Within DFT-r2SCAN, TlGaF6 (#148) (-1.5% biaxial strain in the (0001) plane) is found to have an energy relative to the unstrained structure of 1.425 meV per atom and a mean biaxial stress (tension positive) of -0.678 GPa.
Ru2Ir9Co (#123) was studied in PET-OMat-S (machine-learned potential), where its GH equals 204.5 GPa, its E_Hill equals 501.7 GPa, its elastic modulus C11 equals 514.7 GPa, its elastic modulus C12 equals 200.5 GPa, its elastic modulus C13 equals 202.4 GPa and its elastic modulus C33 equals 510.8 GPa.
Tl3TeO3F3 (#146) was studied in SevenNet-0 (machine-learned potential) (remark: doubtful: it relaxed to a cell whose proportions differ from the given one's by over 8%), where its B0 equals 26 GPa.
Within DFT-PBEsol, ZrNbO4 (Pmmm) is found to have a N(E) within ~0.4 eV of EF of 0.443 states/eV per atom.
Within DFT-r2SCAN, ordered PbS0.5Se0.5 (#31) is found to have a unit cell dimension a of 4.295 Å, a b of 12.18 Å, a length of lattice vector c of 4.318 Å, a theoretical density of 7.730 g/cm³, an average nearest-neighbor distance ⟨dNN⟩ of 2.971 Å and a minimum Pb–neighbor distance d_min of 2.929 Å.
WAu7 (#225) was studied in DFT (LDA), where its N(E) within ~0.2 eV of EF equals 1.202 states/eV per atom.
W6Mo3Cr3C7N5 (#1) (+0.5% biaxial strain in the (001) plane) was studied in DFT-HSE06, where its calculated band-gap energy equals 0.00 eV.
Within DFT-PBEsol, Co2Sn3Pb (#224) is found to have a B0 of 100 GPa.